Relaxed structures from a DFT study of CH4 adsorbed on Si-terminated NiSi2(111) precovered with 5.2 CH3 per nm²

They can include metastable forms and reference structures, such as a clean host or a free molecule. Learned potentials proposed many of the starting structures, and made any amorphous part.

A slab (C7H22Ni36Si72), relaxed in rev-vdW-DF2 with the first 54 atoms held:
137
Lattice="11.5344 0 0 -5.7672 9.9891 0 0 0 30" pbc="T T F"
Si 0 2.22 6
Si 3.845 2.22 6
Si 7.69 2.22 6
Si -1.922 5.55 6
Si 1.922 5.55 6
Si 5.767 5.55 6
Si -3.845 8.879 6
Si 0 8.879 6
Si 3.845 8.879 6
Ni 1.922 1.11 6.785
Ni 5.767 1.11 6.785
Ni 9.612 1.11 6.785
Ni 0 4.44 6.785
Ni 3.845 4.44 6.785
Ni 7.69 4.44 6.785
Ni -1.922 7.769 6.785
Ni 1.922 7.769 6.785
Ni 5.767 7.769 6.785
Si 0 0 7.57
Si 3.845 0 7.57
Si 7.69 0 7.57
Si -1.922 3.33 7.57
Si 1.922 3.33 7.57
Si 5.767 3.33 7.57
Si -3.845 6.659 7.57
Si 0 6.659 7.57
Si 3.845 6.659 7.57
Si 1.922 1.11 9.139
Si 5.767 1.11 9.139
Si 9.612 1.11 9.139
Si 0 4.44 9.139
Si 3.845 4.44 9.139
Si 7.69 4.44 9.139
Si -1.922 7.769 9.139
Si 1.922 7.769 9.139
Si 5.767 7.769 9.139
Ni 0 0 9.924
Ni 3.845 0 9.924
Ni 7.69 0 9.924
Ni -1.922 3.33 9.924
Ni 1.922 3.33 9.924
Ni 5.767 3.33 9.924
Ni -3.845 6.659 9.924
Ni 0 6.659 9.924
Ni 3.845 6.659 9.924
Si 0 2.22 10.709
Si 3.845 2.22 10.709
Si 7.69 2.22 10.709
Si -1.922 5.55 10.709
Si 1.922 5.55 10.709
Si 5.767 5.55 10.709
Si -3.845 8.879 10.709
Si 0 8.879 10.709
Si 3.845 8.879 10.709
Si -1.89 3.311 12.288
Si 1.954 3.312 12.289
Si 5.798 3.312 12.289
Si -3.814 6.642 12.289
Si 0.031 6.642 12.289
Si 3.877 6.641 12.288
Si -5.736 9.971 12.289
Si -1.89 9.971 12.289
Si 1.954 9.971 12.289
Ni 0.035 2.2 13.04
Ni 3.877 2.201 13.041
Ni 7.722 2.201 13.039
Ni -1.89 5.531 13.039
Ni 1.956 5.532 13.041
Ni 5.801 5.53 13.041
Ni -3.812 8.861 13.041
Ni 0.035 8.86 13.041
Ni 3.877 8.86 13.041
Si 1.953 1.093 13.827
Si 5.806 1.093 13.826
Si 9.646 1.085 13.824
Si 0.039 4.423 13.824
Si 3.879 4.415 13.827
Si 7.72 4.422 13.825
Si -1.888 7.745 13.826
Si 1.953 7.752 13.828
Si 5.806 7.752 13.827
Si 0.066 2.183 15.487
Si 3.904 2.191 15.49
Si 7.742 2.183 15.486
Si -1.864 5.523 15.486
Si 1.978 5.514 15.489
Si 5.83 5.514 15.49
Si -3.79 8.843 15.49
Si 0.064 8.843 15.491
Si 3.904 8.85 15.489
Ni 1.987 1.073 16.083
Ni 5.821 1.073 16.082
Ni 9.671 1.083 16.079
Ni 0.053 4.403 16.079
Ni 3.903 4.412 16.083
Ni 7.754 4.403 16.08
Ni -1.863 7.742 16.082
Ni 1.987 7.733 16.084
Ni 5.821 7.733 16.083
Si -1.866 3.298 16.903
Si 1.978 3.298 16.94
Si 5.825 3.298 16.94
Si -3.788 6.626 16.94
Si 0.057 6.626 16.94
Si 3.901 6.628 16.924
Si -5.711 9.958 16.94
Si -1.866 9.957 16.923
Si 1.98 9.958 16.94
C 1.971 3.297 18.841
C 5.824 3.298 18.841
C -3.788 6.627 18.841
C 0.052 6.628 18.841
C -5.714 9.964 18.841
C 1.978 9.962 18.841
H -0.18 0.983 19.214
H 7.978 0.981 19.215
H 2.725 2.591 19.219
H 5.065 2.595 19.215
H 0.981 2.997 19.214
H 6.811 2.994 19.219
H 2.204 4.305 19.217
H 5.592 4.306 19.215
H -3.032 5.923 19.219
H -0.705 5.925 19.217
H 1.04 6.326 19.219
H 6.757 6.326 19.216
H -3.556 7.636 19.215
H -0.18 7.637 19.213
H 2.732 9.257 19.219
H 5.064 9.26 19.217
H -4.725 9.663 19.219
H 0.988 9.663 19.215
H -1.891 3.32 19.843
C -1.884 3.315 20.943
H 9.669 2.278 21.301
H -0.993 3.844 21.303
H 8.749 3.817 21.316

A slab (C7H22Ni36Si72), relaxed in rev-vdW-DF2 with the first 54 atoms held:
137
Lattice="11.5344 0 0 -5.7672 9.9891 0 0 0 30" pbc="T T F"
Si 0 2.22 6
Si 3.845 2.22 6
Si 7.69 2.22 6
Si -1.922 5.55 6
Si 1.922 5.55 6
Si 5.767 5.55 6
Si -3.845 8.879 6
Si 0 8.879 6
Si 3.845 8.879 6
Ni 1.922 1.11 6.785
Ni 5.767 1.11 6.785
Ni 9.612 1.11 6.785
Ni 0 4.44 6.785
Ni 3.845 4.44 6.785
Ni 7.69 4.44 6.785
Ni -1.922 7.769 6.785
Ni 1.922 7.769 6.785
Ni 5.767 7.769 6.785
Si 0 0 7.57
Si 3.845 0 7.57
Si 7.69 0 7.57
Si -1.922 3.33 7.57
Si 1.922 3.33 7.57
Si 5.767 3.33 7.57
Si -3.845 6.659 7.57
Si 0 6.659 7.57
Si 3.845 6.659 7.57
Si 1.922 1.11 9.139
Si 5.767 1.11 9.139
Si 9.612 1.11 9.139
Si 0 4.44 9.139
Si 3.845 4.44 9.139
Si 7.69 4.44 9.139
Si -1.922 7.769 9.139
Si 1.922 7.769 9.139
Si 5.767 7.769 9.139
Ni 0 0 9.924
Ni 3.845 0 9.924
Ni 7.69 0 9.924
Ni -1.922 3.33 9.924
Ni 1.922 3.33 9.924
Ni 5.767 3.33 9.924
Ni -3.845 6.659 9.924
Ni 0 6.659 9.924
Ni 3.845 6.659 9.924
Si 0 2.22 10.709
Si 3.845 2.22 10.709
Si 7.69 2.22 10.709
Si -1.922 5.55 10.709
Si 1.922 5.55 10.709
Si 5.767 5.55 10.709
Si -3.845 8.879 10.709
Si 0 8.879 10.709
Si 3.845 8.879 10.709
Si -1.89 3.311 12.288
Si 1.954 3.312 12.289
Si 5.799 3.311 12.289
Si -3.813 6.64 12.289
Si 0.031 6.64 12.289
Si 3.877 6.64 12.289
Si -5.736 9.97 12.289
Si -1.89 9.97 12.288
Si 1.954 9.971 12.289
Ni 0.034 2.199 13.041
Ni 3.878 2.2 13.039
Ni 7.723 2.201 13.041
Ni -1.89 5.529 13.041
Ni 1.956 5.53 13.041
Ni 5.802 5.529 13.041
Ni -3.812 8.86 13.039
Ni 0.035 8.858 13.04
Ni 3.878 8.859 13.041
Si 1.953 1.092 13.825
Si 5.807 1.092 13.824
Si 9.647 1.084 13.827
Si 0.039 4.421 13.827
Si 3.88 4.414 13.826
Si 7.721 4.421 13.828
Si -1.888 7.743 13.824
Si 1.954 7.751 13.827
Si 5.806 7.751 13.826
Si 0.064 2.182 15.49
Si 3.905 2.191 15.486
Si 7.746 2.182 15.489
Si -1.863 5.518 15.489
Si 1.978 5.511 15.49
Si 5.832 5.511 15.491
Si -3.791 8.84 15.486
Si 0.067 8.839 15.487
Si 3.905 8.849 15.49
Ni 1.988 1.071 16.079
Ni 5.822 1.071 16.079
Ni 9.672 1.081 16.083
Ni 0.054 4.401 16.083
Ni 3.905 4.41 16.082
Ni 7.755 4.4 16.083
Ni -1.863 7.74 16.079
Ni 1.988 7.73 16.082
Ni 5.821 7.73 16.082
Si -1.866 3.296 16.924
Si 1.981 3.294 16.94
Si 5.825 3.294 16.94
Si -3.786 6.625 16.94
Si 0.057 6.625 16.94
Si 3.902 6.626 16.923
Si -5.708 9.955 16.94
Si -1.866 9.955 16.902
Si 1.979 9.955 16.939
C 1.982 3.292 18.841
C 5.82 3.293 18.841
C -3.79 6.627 18.841
C 0.057 6.63 18.841
C -5.708 9.954 18.841
C 1.974 9.953 18.84
H -0.174 0.973 19.216
H 7.974 0.971 19.217
H 2.737 2.586 19.217
H 5.064 2.587 19.215
H 0.992 2.99 19.216
H 6.808 2.991 19.219
H 2.216 4.299 19.217
H 5.585 4.3 19.216
H -3.033 5.923 19.218
H -0.7 5.926 19.217
H 1.046 6.327 19.217
H 6.755 6.323 19.214
H -3.56 7.635 19.217
H -0.175 7.638 19.215
H 2.729 9.246 19.217
H 5.069 9.249 19.215
H -4.72 9.651 19.218
H 0.984 9.651 19.214
H -1.897 9.935 19.831
C -1.884 9.934 20.93
H 2.992 0.462 21.305
H 4.784 0.461 21.284
H -1.88 8.899 21.293

A slab (C7H22Ni36Si72), relaxed in rev-vdW-DF2 with the first 54 atoms held:
137
Lattice="11.5344 0 0 -5.7672 9.9891 0 0 0 30" pbc="T T F"
Si 0 2.22 6
Si 3.845 2.22 6
Si 7.69 2.22 6
Si -1.922 5.55 6
Si 1.922 5.55 6
Si 5.767 5.55 6
Si -3.845 8.879 6
Si 0 8.879 6
Si 3.845 8.879 6
Ni 1.922 1.11 6.785
Ni 5.767 1.11 6.785
Ni 9.612 1.11 6.785
Ni 0 4.44 6.785
Ni 3.845 4.44 6.785
Ni 7.69 4.44 6.785
Ni -1.922 7.769 6.785
Ni 1.922 7.769 6.785
Ni 5.767 7.769 6.785
Si 0 0 7.57
Si 3.845 0 7.57
Si 7.69 0 7.57
Si -1.922 3.33 7.57
Si 1.922 3.33 7.57
Si 5.767 3.33 7.57
Si -3.845 6.659 7.57
Si 0 6.659 7.57
Si 3.845 6.659 7.57
Si 1.922 1.11 9.139
Si 5.767 1.11 9.139
Si 9.612 1.11 9.139
Si 0 4.44 9.139
Si 3.845 4.44 9.139
Si 7.69 4.44 9.139
Si -1.922 7.769 9.139
Si 1.922 7.769 9.139
Si 5.767 7.769 9.139
Ni 0 0 9.924
Ni 3.845 0 9.924
Ni 7.69 0 9.924
Ni -1.922 3.33 9.924
Ni 1.922 3.33 9.924
Ni 5.767 3.33 9.924
Ni -3.845 6.659 9.924
Ni 0 6.659 9.924
Ni 3.845 6.659 9.924
Si 0 2.22 10.709
Si 3.845 2.22 10.709
Si 7.69 2.22 10.709
Si -1.922 5.55 10.709
Si 1.922 5.55 10.709
Si 5.767 5.55 10.709
Si -3.845 8.879 10.709
Si 0 8.879 10.709
Si 3.845 8.879 10.709
Si -1.89 3.311 12.288
Si 1.955 3.312 12.289
Si 5.798 3.311 12.289
Si -3.813 6.642 12.289
Si 0.032 6.641 12.289
Si 3.878 6.64 12.288
Si -5.736 9.97 12.289
Si -1.89 9.97 12.289
Si 1.954 9.97 12.289
Ni 0.035 2.199 13.04
Ni 3.878 2.2 13.041
Ni 7.723 2.2 13.039
Ni -1.889 5.53 13.039
Ni 1.956 5.531 13.041
Ni 5.802 5.529 13.041
Ni -3.811 8.86 13.041
Ni 0.035 8.859 13.041
Ni 3.878 8.859 13.041
Si 1.954 1.091 13.827
Si 5.806 1.092 13.826
Si 9.647 1.084 13.824
Si 0.04 4.422 13.823
Si 3.88 4.414 13.827
Si 7.721 4.422 13.825
Si -1.887 7.744 13.826
Si 1.954 7.751 13.828
Si 5.807 7.751 13.827
Si 0.067 2.18 15.486
Si 3.905 2.189 15.49
Si 7.744 2.181 15.486
Si -1.862 5.521 15.486
Si 1.979 5.512 15.489
Si 5.831 5.512 15.49
Si -3.789 8.841 15.49
Si 0.065 8.841 15.491
Si 3.905 8.848 15.489
Ni 1.989 1.071 16.082
Ni 5.822 1.071 16.082
Ni 9.672 1.081 16.079
Ni 0.055 4.401 16.079
Ni 3.905 4.41 16.083
Ni 7.755 4.401 16.079
Ni -1.862 7.74 16.082
Ni 1.988 7.73 16.083
Ni 5.822 7.731 16.083
Si -1.865 3.296 16.902
Si 1.98 3.296 16.939
Si 5.827 3.296 16.94
Si -3.786 6.624 16.94
Si 0.058 6.624 16.939
Si 3.902 6.626 16.924
Si -5.71 9.956 16.939
Si -1.865 9.956 16.923
Si 1.982 9.956 16.939
C 1.975 3.293 18.84
C 5.827 3.294 18.841
C -3.785 6.624 18.84
C 0.054 6.622 18.841
C -5.71 9.961 18.841
C 1.98 9.957 18.84
H -0.178 0.979 19.215
H 7.977 0.976 19.216
H 2.73 2.587 19.216
H 5.07 2.589 19.215
H 0.986 2.991 19.215
H 6.815 2.991 19.218
H 2.208 4.3 19.217
H 5.595 4.301 19.217
H -3.028 5.921 19.218
H -0.701 5.916 19.215
H 1.043 6.321 19.218
H 6.761 6.32 19.216
H -3.556 7.633 19.215
H -0.18 7.629 19.216
H 2.737 9.253 19.217
H 5.07 9.255 19.218
H -4.72 9.662 19.217
H 0.992 9.653 19.215
H -1.889 3.296 19.828
C -1.893 3.295 20.927
H 9.604 2.26 21.29
H -0.979 3.779 21.294
H 8.764 3.844 21.29

A slab (C7H22Ni36Si72), relaxed in rev-vdW-DF2 with the first 54 atoms held:
137
Lattice="11.5344 0 0 -5.7672 9.9891 0 0 0 30" pbc="T T F"
Si 0 2.22 6
Si 3.845 2.22 6
Si 7.69 2.22 6
Si -1.922 5.55 6
Si 1.922 5.55 6
Si 5.767 5.55 6
Si -3.845 8.879 6
Si 0 8.879 6
Si 3.845 8.879 6
Ni 1.922 1.11 6.785
Ni 5.767 1.11 6.785
Ni 9.612 1.11 6.785
Ni 0 4.44 6.785
Ni 3.845 4.44 6.785
Ni 7.69 4.44 6.785
Ni -1.922 7.769 6.785
Ni 1.922 7.769 6.785
Ni 5.767 7.769 6.785
Si 0 0 7.57
Si 3.845 0 7.57
Si 7.69 0 7.57
Si -1.922 3.33 7.57
Si 1.922 3.33 7.57
Si 5.767 3.33 7.57
Si -3.845 6.659 7.57
Si 0 6.659 7.57
Si 3.845 6.659 7.57
Si 1.922 1.11 9.139
Si 5.767 1.11 9.139
Si 9.612 1.11 9.139
Si 0 4.44 9.139
Si 3.845 4.44 9.139
Si 7.69 4.44 9.139
Si -1.922 7.769 9.139
Si 1.922 7.769 9.139
Si 5.767 7.769 9.139
Ni 0 0 9.924
Ni 3.845 0 9.924
Ni 7.69 0 9.924
Ni -1.922 3.33 9.924
Ni 1.922 3.33 9.924
Ni 5.767 3.33 9.924
Ni -3.845 6.659 9.924
Ni 0 6.659 9.924
Ni 3.845 6.659 9.924
Si 0 2.22 10.709
Si 3.845 2.22 10.709
Si 7.69 2.22 10.709
Si -1.922 5.55 10.709
Si 1.922 5.55 10.709
Si 5.767 5.55 10.709
Si -3.845 8.879 10.709
Si 0 8.879 10.709
Si 3.845 8.879 10.709
Si -1.889 3.311 12.287
Si 1.954 3.312 12.286
Si 5.8 3.31 12.29
Si -3.815 6.64 12.301
Si 0.028 6.642 12.276
Si 3.873 6.641 12.29
Si -5.736 9.972 12.299
Si -1.894 9.971 12.289
Si 1.951 9.97 12.278
Ni 0.032 2.206 13.049
Ni 3.883 2.2 13.037
Ni 7.722 2.195 13.032
Ni -1.885 5.528 13.038
Ni 1.948 5.536 13.037
Ni 0.034 8.861 13.028
Ni 3.866 8.86 13.04
Ni 5.796 5.525 13.055
Ni -3.808 8.86 13.059
Si 1.96 1.095 13.828
Si 5.8 1.087 13.823
Si 9.649 1.094 13.827
Si 0.035 4.422 13.848
Si 3.867 4.419 13.823
Si 7.729 4.414 13.802
Si -1.879 7.748 13.822
Si 1.95 7.747 13.842
Si 5.792 7.754 13.802
Si 1.974 5.525 15.45
Si 0.047 8.848 15.439
Si 0.052 2.188 15.495
Si 3.914 2.186 15.481
Si 7.745 2.188 15.475
Si -1.869 5.503 15.482
Si 5.82 5.516 15.54
Si -3.782 8.85 15.539
Si 3.892 8.844 15.487
Ni 7.742 4.398 16.045
Ni 5.819 7.743 16.045
Ni 1.987 1.09 16.087
Ni 5.833 1.067 16.078
Ni 9.659 1.074 16.085
Ni 0.064 4.413 16.124
Ni 3.886 4.408 16.081
Ni -1.855 7.723 16.078
Ni 1.959 7.741 16.116
Si -1.877 3.297 16.945
Si 1.987 3.3 16.912
Si 5.823 3.291 16.933
Si -3.793 6.618 16.928
Si 0.048 6.638 16.908
Si 3.897 6.636 16.934
Si -5.716 9.96 16.936
Si -1.857 9.951 16.943
Si 1.972 9.973 16.904
C 0.055 0.037 18.836
C -1.844 3.345 18.843
C 5.745 3.253 18.832
C -3.766 6.612 18.835
C 3.811 6.671 18.831
C -1.816 9.886 18.842
H 4.799 2.786 19.143
H 0.101 1.087 19.16
H 6.582 2.667 19.239
H -0.867 2.994 19.204
H -1.986 4.378 19.194
H 7.214 5.746 19.224
H 2.976 6.033 19.161
H -2.726 6.551 19.187
H -4.223 7.526 19.239
H 3.62 7.7 19.172
H -2.582 9.195 19.218
H -4.837 9.506 19.249
H -0.828 9.526 19.166
H 4.905 9.571 19.238
H 3.768 0.893 19.272
H 8.901 2.705 19.263
H 5.774 4.268 19.25
H 4.744 6.31 19.287
H 7.679 0.067 19.838
C 7.772 0.098 20.933
H 8.722 0.577 21.203
H 1.983 9.065 21.328
H 6.938 0.672 21.354

A slab (C7H22Ni36Si72), relaxed in rev-vdW-DF2 with the first 54 atoms held:
137
Lattice="11.5344 0 0 -5.7672 9.9891 0 0 0 30" pbc="T T F"
Si 0 2.22 6
Si 3.845 2.22 6
Si 7.69 2.22 6
Si -1.922 5.55 6
Si 1.922 5.55 6
Si 5.767 5.55 6
Si -3.845 8.879 6
Si 0 8.879 6
Si 3.845 8.879 6
Ni 1.922 1.11 6.785
Ni 5.767 1.11 6.785
Ni 9.612 1.11 6.785
Ni 0 4.44 6.785
Ni 3.845 4.44 6.785
Ni 7.69 4.44 6.785
Ni -1.922 7.769 6.785
Ni 1.922 7.769 6.785
Ni 5.767 7.769 6.785
Si 0 0 7.57
Si 3.845 0 7.57
Si 7.69 0 7.57
Si -1.922 3.33 7.57
Si 1.922 3.33 7.57
Si 5.767 3.33 7.57
Si -3.845 6.659 7.57
Si 0 6.659 7.57
Si 3.845 6.659 7.57
Si 1.922 1.11 9.139
Si 5.767 1.11 9.139
Si 9.612 1.11 9.139
Si 0 4.44 9.139
Si 3.845 4.44 9.139
Si 7.69 4.44 9.139
Si -1.922 7.769 9.139
Si 1.922 7.769 9.139
Si 5.767 7.769 9.139
Ni 0 0 9.924
Ni 3.845 0 9.924
Ni 7.69 0 9.924
Ni -1.922 3.33 9.924
Ni 1.922 3.33 9.924
Ni 5.767 3.33 9.924
Ni -3.845 6.659 9.924
Ni 0 6.659 9.924
Ni 3.845 6.659 9.924
Si 0 2.22 10.709
Si 3.845 2.22 10.709
Si 7.69 2.22 10.709
Si -1.922 5.55 10.709
Si 1.922 5.55 10.709
Si 5.767 5.55 10.709
Si -3.845 8.879 10.709
Si 0 8.879 10.709
Si 3.845 8.879 10.709
Si -1.891 3.311 12.289
Si 1.957 3.314 12.291
Si 5.801 3.312 12.278
Si -3.814 6.642 12.288
Si 0.03 6.642 12.286
Si 3.876 6.64 12.276
Si -5.737 9.971 12.3
Si -1.892 9.973 12.3
Si 1.948 9.968 12.287
Ni 3.887 2.213 13.044
Ni 7.721 2.202 13.031
Ni -1.894 5.525 13.039
Ni 1.962 5.533 13.037
Ni 5.8 5.526 13.026
Ni 3.871 8.854 13.036
Ni 0.033 2.205 13.055
Ni -3.816 8.856 13.058
Ni 0.033 8.859 13.05
Si 1.967 1.096 13.8
Si 5.805 1.087 13.83
Si 9.638 1.085 13.798
Si 0.04 4.429 13.821
Si 3.882 4.427 13.845
Si 7.722 4.421 13.822
Si -1.887 7.744 13.828
Si 1.956 7.747 13.846
Si 5.795 7.739 13.818
Si 1.986 5.514 15.449
Si 5.83 5.516 15.437
Si 0.061 2.192 15.54
Si 3.906 2.194 15.492
Si 7.744 2.188 15.477
Si -1.871 5.508 15.481
Si -3.787 8.838 15.538
Si 0.061 8.849 15.495
Si 3.89 8.857 15.478
Ni 1.987 1.076 16.045
Ni 9.664 1.085 16.04
Ni 5.827 1.086 16.088
Ni 0.065 4.42 16.08
Ni 3.916 4.418 16.119
Ni 7.734 4.404 16.079
Ni -1.857 7.724 16.086
Ni 1.982 7.726 16.122
Ni 5.806 7.729 16.072
Si -1.872 3.299 16.929
Si 1.988 3.295 16.932
Si 5.839 3.296 16.924
Si -3.799 6.621 16.939
Si 0.049 6.619 16.914
Si 3.911 6.629 16.89
Si -5.717 9.96 16.923
Si -1.86 9.957 16.934
Si 1.985 9.966 16.945
C 2.029 3.339 18.831
C -1.878 3.386 18.828
C 7.667 6.621 18.838
C -1.815 9.919 18.833
C 2.005 9.914 18.844
C 5.784 9.935 18.83
H -1.8 4.438 19.14
H -0.452 0.86 19.219
H 4.017 0.952 19.235
H 3.015 3.004 19.184
H 8.721 2.965 19.225
H 1.87 4.375 19.169
H 6.876 5.93 19.167
H -4.101 7.626 19.214
H 5.203 9.067 19.174
H 1.215 9.237 19.201
H -2.707 9.424 19.242
H -0.932 9.352 19.161
H 2.972 9.532 19.201
H -4.734 9.864 19.24
H 7.599 0.928 19.261
H 1.253 2.693 19.267
H -1.024 2.842 19.255
H -2.905 6.301 19.263
H 4.277 5.594 20.09
H 3.005 6.845 20.194
C 3.853 6.387 20.718
H 4.619 7.149 20.911
H 3.513 5.963 21.67
